1. cubic aluminum phosphide, (110) slab, 7.8 Å thick: PBE specific surface energy 0.88 J/m^2
2. CdHgSeTe in P3m1, (11-20) surface, 11.4 Å film: PBEsol+D3(BJ) (remark: doubtful: it includes the strain energy of another functional's geometry) specific surface energy 0.44 J/m^2